| Formula | Space group | System | experiment | Method | Result |
|---|---|---|---|---|---|
| B3 BeSe | - | under 10 GPa | BeSe (adamantine, F-43m) at ambient pressure: band gap 4.3 eV (300 K) | DSH | computed band gap Eg 3.78 eV |
| Sr2Sc2O5 | C2/m, #12 | under 2.5 GPa | - | rigid-ion Morse (force field) | V/N 13.8 Å3/atom |